According to DFT-r2SCAN, borosilicate glass with 4 B per 15 Si and one extra Ru atom (in the +3 charge state, mean over the most stable site of each cell) (remark: this method missed its lab check; the glass is a bond-switching model) has a nearest-neighbor distance of Ru of 2.05 Å. According to DFT-r2SCAN, an extra Ru atom in borophosphosilicate glass with three B and two P to 14 Si (charge +1, mean over cells' lowest sites) (remark: this method missed its lab check; the glass is a bond-switching model) has a nearest-neighbor distance of Ru of 2.20 Å. According to DFT-r2SCAN, an extra Ru atom in amorphous HfAl2O5 (charge +2, mean over cells' lowest sites) (remark: this method missed its lab check; a learned potential made the glass) has a nearest-neighbor distance of Ru of 2.06 Å. At the DFT-r2SCAN level, an extra Ru atom in amorphous MgSiO3 (charge +2, mean over cells' lowest sites) (remark: this method missed its lab check; a learned potential made the glass) shows a nearest-neighbor distance of Ru of 2.02 Å.